Calculated properties

Calculations on Pd5PtSn4 (Immm) with r2SCAN yield an enthalpy of formation of -0.45 eV atom⁻¹.
Calculations on SrNiGaGe2 (I-4m2) with r2SCAN yield a 450 nm reflectance of 43 %, a 550 nm reflectance of 55 %, a 633 nm reflectance of 57 % and a 650 nm reflectance of 57 %.
Calculations on FrCmPo2 (R-3m) with r2SCAN+rVV10 yield an electric field gradient (EFG) Vzz at francium nuclei of -23.1 ×10²¹ V/m², an asymmetry parameter η of the Fr EFG tensor of 0.00, an electric field gradient (EFG) Vzz at polonium nuclei of 0.141 ×10²¹ V/m² and an asymmetry parameter η of the Po EFG tensor of 0.60.
Calculations on Sr5In2As6 (Pbam) with r2SCAN+rVV10 yield a hydrostatic pressure coefficient of the energy gap of 10.5 meV/GPa, a calculated band gap volume deformation potential of -0.50 eV, a calculated change in the smallest direct energy gap per unit volumetric strain of -0.47 eV and an inverse volume compressibility of 47.8 GPa.
With r2SCAN, we obtain for Fe2Y2Si2C (C2/m) a stiffness coefficient c44 of 102 GPa, a stiffness coefficient c55 of 69.2 GPa, a stiffness coefficient c66 of 76.9 GPa, a stiffness coefficient c15 of 15.7 GPa, a stiffness coefficient c25 of 5.3 GPa and a stiffness coefficient c35 of -24.8 GPa.
Calculations on Zn2Mn3O8 (zinc manganese oxide) (Pmn21) with r2SCAN+U yield an enthalpy of formation of -1.84 eV atom⁻¹.
With r2SCAN+rVV10, we obtain for InCa2SbP (P21/m) a V/N of 26.3 Å3/atom.
With r2SCAN+rVV10, we obtain for C8H5CrNO3 (P21/c) an electric field gradient (EFG) Vzz at nitrogen nuclei of -9.35 ×10²¹ V/m², an asymmetry parameter η of the N EFG tensor of 0.21, a size of the N NMR quadrupolar coupling CQ of 4.62 MHz, a maximum nitrogen nuclear quadrupole resonance (NQR) frequency of 3.71 MHz, an electric field gradient (EFG) Vzz at chromium nuclei of 3.17 ×10²¹ V/m² and an asymmetry parameter η of the Cr EFG tensor of 0.18.
Calculations on intermetallic Ti2Pd9In (P4/mmm) with r2SCAN yield a worst-axis ρ0λ of 43.5 ×10⁻¹⁶ Ω m².
With r2SCAN+U, we obtain for Li3CoMnO6 (lithium cobalt manganese oxide) (C2) a hole effective mass at 14° from the normal to the bc plane of 1.7 m0, a b-axis hole mass mh,b of 2.0 m0 and a mh* (14° from c) of 5.2 m0.
With r2SCAN+rVV10, we obtain for the 119Sn Mössbauer spectrum of Rb2CaSn2S4 (C2/m) a tin isomer shift referenced to SnO2 or CaSnO3 of 2.79 mm/s, a quadrupolar splitting for Sn of 1.21 mm/s, an electric field gradient (EFG) Vzz at tin nuclei of -14.6 ×10²¹ V/m² and an asymmetry parameter η of the Sn EFG tensor of 0.05.
Calculations on W3MoTe2Se4S2 (P3m1) with r2SCAN+rVV10 yield an interband absorption edge of 1.11 eV, a solar absorptance αs (opaque) of 61 %, a daylight transmittance of a 10 nm film of 31 %, a width of the energy range where the principal components of Re ε differ in sign of 0.00 eV and a ⟨ε2^inter⟩ (800–2500 nm) of 1.1.
With r2SCAN+rVV10, we obtain for InTiTe2 (indium titanium telluride) (P-3m1) a relative change in magnetic moment per unit volumetric strain, (dM/M)/(dV/V) of 1.95 and an inverse volume compressibility of 39.4 GPa.
With r2SCAN+U, we obtain for Rb2SrPu2O7 (rubidium strontium plutonium oxide) (Aem2) a size of the Sr NMR quadrupolar coupling CQ of 44.4 MHz and a maximum strontium nuclear quadrupole resonance (NQR) frequency of 7.39 MHz.
Calculations on BaHo2NiO5 (barium holmium nickel oxide) (Immm) with r2SCAN+U shifted to the HSE06 gap (remark: 4f levels left out) yield a photon energy hν at the 1 per micron onset of direct absorption of 4.58 eV, a calculated onset energy in excess of the band gap Eg of 0.93 eV, a photon energy hν at the 10 per micron onset of direct absorption of 5.06 eV, a direct contribution to the absorption coefficient at 589 nm of 0.00 per μm and a photovoltaic efficiency limit of a 0.5 μm film from direct optical transitions of 0.0 %.
With r2SCAN+rVV10, we obtain for ZnBa2TeS5 (Cmc21) an electric field gradient (EFG) Vzz at zinc nuclei of 8.86 ×10²¹ V/m², an asymmetry parameter η of the Zn EFG tensor of 0.18, a size of the Zn NMR quadrupolar coupling CQ of 26.1 MHz, a maximum zinc nuclear quadrupole resonance (NQR) frequency of 7.79 MHz, an electric field gradient (EFG) Vzz at tellurium nuclei of -12.3 ×10²¹ V/m² and an asymmetry parameter η of the Te EFG tensor of 0.64.
Calculations on SrZn2F6 (strontium zinc fluoride) (P-31m) with r2SCAN shifted to the HSE06 gap yield a photon energy hν at the 1 per micron onset of direct absorption of 7.95 eV, a calculated onset energy in excess of the band gap Eg of 0.82 eV, a photon energy hν at the 10 per micron onset of direct absorption of 8.93 eV, a direct contribution to the absorption coefficient at 589 nm of 0.00 per μm and a photovoltaic efficiency limit of a 0.5 μm film from direct optical transitions of 0.0 %.
With r2SCAN+U, we obtain for Ni2Se3O8 (C2/c) a hole effective mass at 4° from the normal to the ab plane of 7.2 m0, a valence-band hole effective mass at an angle of 4° to a of 10 m0 and a b-axis hole mass mh,b of 15 m0.
With r2SCAN, we obtain for CaCo3Rh3As4 (calcium cobalt rhodium arsenide) (P-6m2) a mean atoms-in-molecules (AIM) charge on Ca of 1.36 e, a mean atoms-in-molecules (AIM) charge on Co of 0.21 e, a mean atoms-in-molecules (AIM) charge on Rh of -0.20 e and a mean atoms-in-molecules (AIM) charge on As of -0.34 e.
Calculations on intermetallic BaAgBi2 (P4/nmm) with r2SCAN+rVV10 yield a CIE L* of 57, a CIELAB red-green coordinate a* of 29, a CIELAB b* (+ yellow, − blue) of -12 and a colour coordinate C* (CIELAB) of 31.
Calculations on Mn3PS8 (R-3m) with r2SCAN+rVV10 yield an average Bader volume of Mn of 8.8 Å³, an average Bader volume of P of 10.2 Å³ and an average Bader volume of S of 22.9 Å³.
Calculations on CaScCu2Ge2 (calcium scandium copper germanide) (P-3m1) with r2SCAN yield a nearest-neighbour Cu–Ge distance of 2.44 Å, a nearest-neighbour Sc–Cu distance of 2.79 Å and a nearest-neighbour Ca–Ge distance of 3.17 Å.
With r2SCAN, we obtain for Ru(Se2O5)(SeO4) (Cc) a stiffness coefficient c11 of 72.6 GPa, a stiffness coefficient c12 of 32.7 GPa, a stiffness coefficient c13 of 24.5 GPa, a stiffness coefficient c22 of 44.0 GPa, a stiffness coefficient c23 of 25.0 GPa and a stiffness coefficient c33 of 58.1 GPa.
Calculations on intermetallic NiCuZn4 (C2/m) with r2SCAN yield an absorption cross section per unit volume of a small sphere in water from 400 to 700 nm of 17 μm²/μm³ and an absorption cross section per unit volume of a small sphere in water from 700 to 1350 nm of 3.8 μm²/μm³.
With r2SCAN+U+rVV10, we obtain for VF3·2H2O (P21/c) a mean atoms-in-molecules (AIM) charge on V of 2.12 e, a mean atoms-in-molecules (AIM) charge on O of -1.26 e, a mean atoms-in-molecules (AIM) charge on H of 0.66 e and a mean atoms-in-molecules (AIM) charge on F of -0.75 e.
Calculations on K3InP2 (potassium indium phosphide) (Ibam) with r2SCAN+rVV10 shifted to the HSE06 gap yield a static refractive index n(0) of 2.47, an ion-clamped dielectric constant of 6.12, a refractive index at 589 nm of 2.91, a long-wavelength refractive-index anisotropy of 0.108, a 589 nm birefringence of 0.106 and a photon energy hν at the 1 per micron onset of direct absorption of 1.79 eV.
Calculations on PbPuO4 (lead plutonium oxide) (Pbcm) with r2SCAN+U yield an electric field gradient (EFG) Vzz at lead nuclei of -15.0 ×10²¹ V/m² and an asymmetry parameter η of the Pb EFG tensor of 0.21.
With r2SCAN, we obtain for AlTa3N4 (aluminum tantalum nitride) (Pm-3m) a 3p-projected electron count per Al site in the occupied bands of 0.8, an aluminum 3p band centre (filled states only, Fermi level at zero) of -8.08 eV, a 5d-projected electron count per Ta site in the occupied bands of 3.4, a tantalum 5d band centre (filled states only, Fermi level at zero) of -4.84 eV, a 2p-projected electron count per N site in the occupied bands of 4.2 and a nitrogen 2p band centre (filled states only, Fermi level at zero) of -6.97 eV.
With r2SCAN, we obtain for intermetallic ScHf4Ti (C2) a stiffness coefficient c46 of -0.9 GPa.
With r2SCAN, we obtain for clerite (MnSb2S4) a net magnetization of 0.00 Bohr magnetons per atom.
Calculations on C18H15Cl3PSb (P-1) with r2SCAN+rVV10 yield an electric field gradient (EFG) Vzz at antimony nuclei of -16.4 ×10²¹ V/m², an asymmetry parameter η of the Sb EFG tensor of 0.52, a size of the Sb NMR quadrupolar coupling CQ of 216 MHz, a maximum antimony nuclear quadrupole resonance (NQR) frequency of 61.8 MHz, an electric field gradient (EFG) Vzz at phosphorus nuclei of -5.26 ×10²¹ V/m² and an asymmetry parameter η of the P EFG tensor of 0.07.
With r2SCAN, we obtain for BaAsF5 (P-1) a G-modulus of 16.2 GPa, a Young's modulus of elasticity of 41.8 GPa, a Poisson's ratio σ of 0.29, a theoretical density of 4.58 g cm⁻³, an inverse volume compressibility of 31.9 GPa and a universal anisotropy of 0.85.